Simulation summary

crystal & symmetry & case & method & remark & specific surface energy [J/m²] & lab value \\
\hline
Y2BiO2(101) & I4/mmm, no. 139 & 7.4 Å slab & LDA & doubtful: it includes the strain energy of another functional's geometry & 1.2 & - \\
LaPd2Ge2(100) & I4/mmm, no. 139 & 4.3 Å slab & PET-OMat-S (machine-learned potential) & - & 1.0 & - \\
YIrC2(010) & Amm2, no. 38 & 11.6 Å slab & r2SCAN & doubtful: it includes the strain energy of another functional's geometry & 2.1 & - \\
InAlO3(10-10) & P6_3/mmc, no. 194 & 5.6 Å slab & r²SCAN+rVV10 & - & 1.2 & - \\
wurtzite CdS & P63mc & (10-10) surface, 3.6 Å film & CHGNet 0.3.0+D3(BJ) (machine-learned potential) & - & 0.4 & - \\
CsLiCrO4(110) & F-43m, no. 216 & 8.7 Å slab & PET-OMAD-S (machine-learned potential) & - & 0.3 & - \\
Cu(110) & Fm-3m, no. 225 & 7.6 Å slab & PBE & - & 1.9 & Cu (Fm-3m): mean surface energy = 1.73 J/m² (at high temperature, in vacuum or inert gas, zero creep) \\
zinc-blende CdTe & F-43m & (110) surface, 11.7 Å film & PBE & - & 0.2 & - \\
rock-salt RbBr(110) & Fm-3m, no. 225 & 9.9 Å slab & r²SCAN+D4 & doubtful: it includes the strain energy of another functional's geometry & 0.2 & - \\
AlGaP2(11-20) & P3m1, no. 156 & 7.8 Å slab & PBEsol & doubtful: it includes the strain energy of another functional's geometry & 0.9 & - \\
cubic CdF2(110) & - & 9.5 Å slab & r²SCAN+D3(BJ) & - & 0.8 & - \\
α-cristobalite SiO2 & P43212 & (001) surface, 8.6 Å film & BKS (force field) & - & 3.1 & SiO2 (amorphous): mean surface energy = 0.26 J/m² (296 K, total surface energy (enthalpy), heat of solution) \\
CdMnTe2(11-20) & P-3m1, no. 164 & 8.1 Å slab & MACE-MPA-0 (machine-learned potential) & - & 0.1 & - \\
SnS2(001) & Fd-3m, no. 227 & 7.8 Å slab & r2SCAN & - & 0.4 & - \\
SrCu2Sb2(110) & P4/nmm, no. 129 & 9.0 Å slab & r²SCAN+SOC & doubtful: it includes the strain energy of another functional's geometry & 0.6 & - \\
wurtzite ZnS(11-20) & P6_3mc, no. 186 & 3.8 Å slab & PBE+D4 & doubtful: it includes the strain energy of another functional's geometry & 0.5 & - \\
Ga3Al2P5(11-20) & R3m, no. 160 & 7.8 Å slab & PET-OMat-S+D3(BJ) (machine-learned potential) & - & 1.1 & - \\
ZnGeN2(11-20) & P3m1, no. 156 & 8.0 Å slab & PBEsol & doubtful: it includes the strain energy of another functional's geometry & 1.2 & - \\
TiWTe8(100) & P422, no. 89 & 12.9 Å slab & PBE & doubtful: it includes the strain energy of another functional's geometry & 0.1 & - \\
Pd4S(100) & P-42_1c, no. 114 & 5.1 Å slab & PBEsol & - & 1.2 & - \\
HfWO4(101) & P4/mmm, no. 123 & 11.6 Å slab & PBE & - & 0.9 & - \\
MoFeP & Pnma & (100) surface, 11.7 Å film & LDA & doubtful: it includes the strain energy of another functional's geometry & 3.6 & - \\
SnSiO4(010) & Cmmm, no. 65 & 12.9 Å slab & MACE-MPA-0 (machine-learned potential) & - & 1.1 & - \\
Hf2TiC3 & I4/mmm & (001) surface, 13.5 Å film & rev-vdW-DF2 & doubtful: it includes the strain energy of another functional's geometry & 2.0 & - \\
GaBNSb & P3m1 & (11-20) surface, 8.6 Å film & MS2 & doubtful: it includes the strain energy of another functional's geometry & 0.3 & - \\
Fe2CoNi & I-4m2 & (100) surface, 5.3 Å film & MEAM (force field) & - & 2.3 & - \\
In2Ga3As5(010) & Cm, no. 8 & 6.2 Å slab & MACE-MPA-0+D3(BJ) (machine-learned potential) & - & 0.7 & - \\
VW2N3(010) & Amm2, no. 38 & 8.5 Å slab & PET-OMat-S (machine-learned potential) & - & 2.2 & - \\
PtCu5(100) & C2/m, no. 12 & 5.2 Å slab & MEAM (force field) & - & 1.3 & - \\
GeSiO4(100) & Pmn2_1, no. 31 & 4.1 Å slab & PBEsol & doubtful: it includes the strain energy of another functional's geometry & 2.4 & - \\
MgSnAs2 & R3m & (11-20) surface, 8.7 Å film & RPBE & - & 0.4 & - \\
Pd4Au3Ag2In3(010) & Imm2, no. 44 & 12.6 Å slab & MACE-MPA-0 (machine-learned potential) & - & 1.0 & - \\